Computed values

heterophase boundary joining fcc Rh(111) to C40-structured TaSi₂(0001), from bottom to top, 3:1 cell coincidence, strain no more than 1.3%, close-packed rows aligned; RPBE (remark: the same calculation in r2SCAN missed its lab check; an idealized interface); work of adhesion between lower rhodium and upper TaSi₂ 4.55 J m⁻²
(111) interface with fcc Rh below and fcc Ir above, the lowest in energy of 3 small samples, listed from the bottom up, strained by up to 0.6%, close-packed rows parallel, with about 25% of the atoms exchanged at random between the two interfacial planes; PBEsol (remark: the same calculation in r2SCAN missed its lab check; the mixing is imposed, and needn't be stable); W_ad (Ir on Rh, demixing energy included) 5.25 J m⁻²
N-terminated rock-salt TaN(111) / hcp Ru(0001) junction, bottom-up sequence, lattice matching 3:4 (surface cells), largest strain 0.2%, in-plane rotation of close-packed rows 30° per successive crystal; r2SCAN (remark: this method missed its lab check; an idealized interface); Ru-on-TaN work of adhesion 1.76 J m⁻²
coincidence interface of B20 CoSi(001) with N-terminated TiN(111), coincidence-site match of 6:15 surface cells, θ = 0°, TiN strain 1.5%, -2.4%; RPBE (remark: the same calculation in r2SCAN missed its lab check; an idealized interface; the interface was relaxed in a higher electronic state; its electronic or magnetic state is unsure); adhesion work 1.13 J m⁻²; work of separation for a clean split at the interface, with no atoms transferred between the faces 1.13 J m⁻²
Rh/TiC/Rh trilayer of fcc Rh(111) and rock-salt TiC(001), the TiC being 4 atomic planes thick, layers given from bottom to top, coincidence supercell of 15:10:15 surface cells, strain ≤ 1.4%, close-packed directions rotated by 4° then 4° from one crystal to the next, leads in twin orientation; PBEsol (remark: the same calculation in r2SCAN missed its lab check; an idealized interface); work of adhesion W_ad of the interface between TiC and the top Rh layer 3.29 J m⁻²
bcc Mo(110) / MnP-type NiSi(010) junction, bottom-up sequence, lattice matching 12:3 (surface cells), largest strain 1%, in-plane rotation of close-packed rows 22° per successive crystal; r2SCAN (remark: this method missed its lab check; an idealized interface); work of adhesion between lower molybdenum and upper NiSi 3.95 J m⁻²
Cu/Ru/Cu sandwich with fcc (111) leads and a 7-plane hcp Ru(0001) spacer, bottom layer first, near-coincidence cell with 13, 12 and 13 surface unit cells, strain no more than 1.8%, twist angles between neighbouring crystals' close-packed directions θ_1 = 16°, θ_2 = 16°, parallel lead orientations (no twin); r2SCAN (remark: this method missed its lab check; an idealized interface); Ru/upper Cu interface work of adhesion 3.33 J m⁻²
bcc Mo(110) / D513 Pd2Al3(11-20) junction, bottom-up sequence, lattice matching 11:2 (surface cells), largest strain 0.6%, in-plane rotation of close-packed rows 8° per successive crystal; r2SCAN (remark: this method missed its lab check; an idealized interface); work of adhesion between lower molybdenum and upper Pd₂Al₃ 3.26 J m⁻²
fcc Ir(111) / one sheet of graphene / fcc Ir(111) junction, listed from the bottom up, matched at 13:16:13 surface cells, strained by up to 0.2%, each crystal's close-packed rows turned from the last one's by 14° then 14°, the two leads aligned, taking the sheet's zigzag rows; r²SCAN+rVV10 (remark: the same calculation in r2SCAN missed its lab check; an idealized interface; a layer is distorted or partly rebuilt; a lower structure may exist); work of adhesion (between the graphene and the upper Ir) 1.11 J/m²
Nb (bcc)/Rh (fcc) heterojunction with (110)/(111) interface planes, bottom-up sequence, lattice matching 9:11 (surface cells), largest strain 0.3%, in-plane rotation of close-packed rows 5° per successive crystal; r2SCAN (remark: this method missed its lab check; an idealized interface; it has moments that may be an artifact); work of adhesion between bottom Nb and top Rh 5.14 J m⁻²
fcc Ir(111) / one sheet of h-BN / fcc Ir(111) junction, listed from the bottom up, matched at 13:16:13 surface cells, strained by up to 1.2%, each crystal's close-packed rows turned from the last one's by 14° then 14°, the two leads twinned, taking the sheet's zigzag rows; rev-vdW-DF2 (remark: the same calculation in r2SCAN missed its lab check; an idealized interface); work of adhesion (between the h-BN and the upper Ir) 0.47 J/m²
interface in the body-centred cubic Mo(110)/Os₂Al₃-type Ru₂Al₃(110) stack, bottom-up sequence, lattice matching 13:3 (surface cells), largest strain 2.3%, in-plane rotation of close-packed rows 1° per successive crystal; RPBE (remark: the same calculation in r2SCAN missed its lab check; an idealized interface); work of adhesion between lower molybdenum and upper Ru₂Al₃ 3.53 J m⁻²